When Pt15CdSi8 (I-4m2) is calculated with r²SCAN, the E_f is -0.67 eV/atom.
When the (118) tetragonal Zn5TeSe4 surface (I-4m2) is calculated with r2SCAN+rVV10, the specific surface energy is 0.63 J m-2.
When triclinic NaCdGeAs2 (P-1) is calculated with r²SCAN, the magnetic moment is 0.00 μB per atom.
We ran r2SCAN+rVV10 on Sr4PbAs4 (P-43n) and found that its rigidity modulus is 21 GPa and its Young's modulus is 55 GPa.
We ran the study of a defect (r2SCAN, against HSE06's band edges) on Tl at the Mg position in orthorhombic Mg2GeS4 (Pnma) and found that its E_form (mid-gap Fermi level, growth conditions favoring the defect) is 1.05 eV and its E_form (lowest-energy defect site, midgap EF, growth conditions favouring the defect) is 1.05 eV.
We ran r2SCAN+rVV10 on the (112) tetragonal Hf2Ag surface (I4/mcm) and found that its workfunction is 4.09 eV.
When La2ZnIrO6 (P21/c) is calculated with r²SCAN, the first-stage gravimetric O2 release capacity is 1.3 %.
When orthorhombic LaCd3As3 (Ama2) is calculated with r²SCAN, the magnetic moment is 0.00 μB per atom.
We ran r2SCAN+rVV10 on rhombohedral Bi3AsTe6 (R3m) and found that its rigidity modulus is 19 GPa and its Young's modulus is 48 GPa.
We ran r2SCAN+rVV10 on monoclinic Zn3Al2Se6 (C2) and found that its theoretical electronic band gap is 2.37 eV.
When the (11-20) surface of HfP (P-6m2) is calculated with r2SCAN+rVV10, the specific surface energy is 2.00 J m-2.
When the (102) surface of ZnSiAsP (I212121) is calculated with the study of adsorption in HSE06+D4 (starting from r2SCAN's structures), the O adsorption energy (HSE06+D4) is 0.09 eV, the S adsorption energy (HSE06+D4) is -0.52 eV and the E_ads(O) − E_ads(S) (HSE06+D4) is 0.61 eV.
When interstitial Mn in andalusite-type Al2GeO5 is calculated with r²SCAN, the volume change on inserting one Mn atom is -4.3 Å^3 and the total magnetic moment of the cell with one extra Mn atom relative to the pristine cell is 5 μB.
When the (100) orthorhombic MnCo6Al5 surface (Cmmm) (slab: large) is calculated with r²SCAN, the E_ads(C) from r2SCAN is 1.832 eV.
We ran r²SCAN on hexagonal SrRh3Ga2 (P6/mmm) and found that its B0 is 134 GPa.
When Rb4OI (Cmcm) is calculated with r2SCAN+rVV10, the volumetric mass density is 3.10 g/cc, the formation energy ΔEcp relative to the most competing phases is 27 meV/atom, the crystal binding energy relative to isolated atoms is 2.41 eV/atom and the Fermi-level density of states is 0.19 per eV per atom.
We ran r²SCAN on cubic HeY2O3 (Ia-3) (without spin polarization) and found that its volumetric mass density is 4.98 g/cc and its crystal binding energy relative to isolated atoms is 5.90 eV/atom.
We ran r²SCAN on orthorhombic LaSi2P6 (Cmc2_1) and found that its E_f is -0.57 eV/atom.
We ran HSE06 on monoclinic CrI2Cl (C2/m) and found that its theoretical smallest direct band-gap energy Eg,dir is 1.94 eV.
We ran the RPA on formation and cohesion (on r2SCAN's orbitals) on orthorhombic MnCuAs (Pnma) (remark: from α-Mn and grey As) and found that its E_f (RPA) is -0.27 eV/atom.
We ran the study of a defect (r2SCAN, against HSE06's band edges) on interstitial C in MgTa2N4 (Cmcm) and found that its E_form (mid-gap Fermi level, growth conditions favoring the defect) is -0.56 eV and its midgap interstitial formation energy E_form relative to the elemental phase is -0.56 eV.
When Hf2CoAl3 (P63/mmc) is calculated with r²SCAN, the magnetic moment is 0.28 μB per atom.
We ran r²SCAN on hexagonal Cu2Si (P-62m) and found that its magnetic moment is 0.00 μB per atom.
We ran r2SCAN+D4 on monoclinic Sb2AsS2 (C2/m) and found that its magnetic moment is 0.00 μB per atom.